Calculated properties

Q: What does HSE06 on r²SCAN geometries give for a Zn atom (bonded to 4 O; 3.84 Å from the defect) at an O vacancy (charge 0; the missing O was bonded to 4 Zn; nearest metals Zn at 1.7 Å, Zn at 1.7 Å, Zn at 1.8 Å, Zn at 2.4 Å and Zn at 3.2 Å) in amorphous indium-zinc oxide (1:5 In:Zn) (remark: such values missed their lab check; a learned potential made the glass)?
A: The quadrupole coupling C_Q of ⁶⁷Zn is -25.2 MHz.

Q: What does LAK on r²SCAN geometries give for a Zn atom (bonded to 4 O at 1.94 to 2.02 Å) in a-In–Ga–Zn–O with cation ratio In:Ga:Zn = 2:1:3 (melt-quench model no. 3, without defects) (remark: such values missed their lab check; a learned potential made the glass)?
A: The quadrupole coupling C_Q of ⁶⁷Zn is 21.4 MHz.